[DFT (r2SCAN)] Ta diffusion along the Σ7 (21-30)[0001] symmetric tilt grain boundary in hcp Ru (remark: this method missed its lab check): segregation energy from its most stable site in bulk Ru (negative if bound) = -1.02 eV